Lu2CI2 (space group P-3m1, trigonal) by HSE06 → computed bandgap in the monolayer limit 1.13 eV
C5H8LiNO4 (space group P1) by HSE06 → computed bandgap in the monolayer limit 6.05 eV
CdMg2Br6 (space group P-31m, trigonal) by HSE06 → computed bandgap in the monolayer limit 5.19 eV
Rh2AgF12 (space group P-1, triclinic) by HSE06 → computed bandgap in the monolayer limit 1.76 eV
Ta2FeS6 (space group Cm, monoclinic) by r2SCAN+rVV10 → computed bandgap in the monolayer limit 1.49 eV, computed monolayer direct band gap 1.71 eV, computed SOC-included band gap E_g of the monolayer 1.38 eV
C14H14CoN2O8 (space group P-1, triclinic) by r2SCAN+rVV10 → computed bandgap in the monolayer limit 1.01 eV, computed monolayer direct band gap 1.01 eV
C8H18Cd2Cl4N2O6 (space group P21/c, monoclinic) by HSE06 → computed bandgap in the monolayer limit 5.40 eV
CdC12N2H10Br2 (space group P-1, triclinic) by HSE06 → computed bandgap in the monolayer limit 2.41 eV
La2GeBrCl (space group P3m1, trigonal) by r2SCAN+rVV10 → computed bandgap in the monolayer limit 0.66 eV, computed monolayer direct band gap 0.72 eV
vanadium pentoxide (space group Cmcm, orthorhombic) by HSE06 → computed bandgap in the monolayer limit 3.77 eV
ZrTeS4 (space group C2/m, monoclinic) by HSE06 → computed bandgap in the monolayer limit 1.79 eV
OsNaOCl4 (space group C2/m, monoclinic) by HSE06 → computed bandgap in the monolayer limit 1.62 eV
Sn2GaMnS5 (space group Cmc21, orthorhombic) by r2SCAN+rVV10 → computed bandgap in the monolayer limit 0.84 eV, computed monolayer direct band gap 0.85 eV, computed SOC-included band gap E_g of the monolayer 0.83 eV
ScPSe3S (space group P-1, triclinic) by HSE06 → computed bandgap in the monolayer limit 2.26 eV
Al2Si4O11 (space group P-1, triclinic) by HSE06 → computed bandgap in the monolayer limit 6.26 eV
AlGeSe (space group R-3m, rhombohedral) by HSE06 → computed bandgap in the monolayer limit 1.57 eV